{"formula": "K4 Pd2 Se1 Te3", "sg": "Cm", "xc": "SCAN+rVV10", "remark": "doubtful: it includes the strain energy of another functional's geometry", "alloy formation enthalpy from the Cmc21 parent compounds K2PdSe2 and K2PdTe2 [meV per atom]": 9.994}
{"formula": "Sb2 Se1", "sg": "P-3m1", "case": "neutral point defect Sb_Se (6-fold site), supercell of 36 atoms, under antimony-rich conditions", "xc": "r2SCAN+rVV10", "remark": "doubtful: it includes the strain energy of another functional's geometry", "defect formation energy [eV]": 0.37}
{"formula": "Ba1 Ir1 O5(010) slab", "sg": "P-1", "case": "d_slab = 11.6 Å", "xc": "r2SCAN", "N(E) within ~0.2 eV of EF [states/eV per atom]": 0.577}
{"formula": "Sc3Au3ZnSn2", "sg": "Amm2", "xc": "vdW-DF3-opt2", "N(E) within ~0.4 eV of EF [states/eV per atom]": 0.450}
{"formula": "Ga1 Rh6 Sc5", "sg": "Immm", "case": "neutral point defect Va_Sc (site 3 of 3), 24 atoms/cell", "xc": "LDA", "N(E) within ~0.4 eV of EF [states/eV per atom]": 0.353}
{"formula": "Co1 Pt3 Sc2 Si4", "sg": "P-4m2", "case": "point defect Ga_Si (site 3 of 3), 1-in-16 replacement", "xc": "r2SCAN", "cell length a [Å]": 3.865, "cell length c [Å]": 10.44, "average distance from the dopant site to its 5 nearest neighbors [Å]": 2.458, "ΔV_atom/V_atom [%]": 0.630}
{"formula": "Sc3Mn2PdGe3", "sg": "Amm2", "case": "neutral Sc vacancy (site 1 of 2), 36-atom cell, from the pure elements", "xc": "PBEsol", "remark": "not the ground state", "defect formation energy [eV]": 3.61}
{"formula": "GaAl3As4", "sg": "R3m", "case": "neutral Al vacancy (site 3 of 6), 48-atom cell, from the pure elements", "xc": "PBEsol", "defect formation energy [eV]": 3.94}
{"formula": "Ag3 Sn1", "sg": "I4/mmm", "case": "point defect Zn_Ag (site 1 of 2), 1-in-24 replacement", "xc": "AM05", "remark": "doubtful: it includes the strain energy of another functional's geometry", "substitution energy E_sub [eV]": 0.28}
{"formula": "InGa5Al4P6Sb4", "sg": "Cm", "xc": "r2SCAN", "alloy formation enthalpy from the R3m parent compounds In3Al2P3Sb2 and Ga3Al2P3Sb2 [meV per atom]": -2.424}
{"formula": "Cd1 S5 Se1 Zn5", "sg": "R3", "case": "neutral point defect Se_S (site 3 of 3), 48 atoms/cell", "xc": "PBEsol+D3", "theoretical maximum gap around the Fermi energy [eV]": 1.868, "theoretical HOMO-LUMO energy gap ΔEHL [eV]": 1.868}
{"formula": "Ag1 Ga2 Pt2(100) slab", "sg": "P4/mbm", "case": "d_slab = 3.7 Å", "xc": "r2SCAN", "work function φ [eV]": 4.84}
{"formula": "CaRhSiN", "sg": "P4/nmm", "case": "(100) surface, 7.7 Å film", "xc": "PBEsol", "remark": "doubtful", "N(E) within ~0.2 eV of EF [states/eV per atom]": 0.252}
{"formula": "Ru6IrAg", "sg": "P4/mmm", "xc": "BLYP", "N(E) within ~0.4 eV of EF [states/eV per atom]": 1.200}
{"formula": "Co9 Ti2 W1", "sg": "R3m", "case": "neutral point defect Ti_Co (site 1 of 3), 36-atom supercell, referenced to the pure elements", "xc": "MS-PBEl", "remark": "doubtful: it includes the strain energy of another functional's geometry", "defect formation energy [eV]": 0.55}
{"formula": "MnCo5Zn2", "sg": "I4/mmm", "xc": "SevenNet-l3i5 (machine-learned potential)", "lowest Γ-point phonon frequency excluding acoustic modes (imaginary reported as negative) [cm^-1]": 59.79}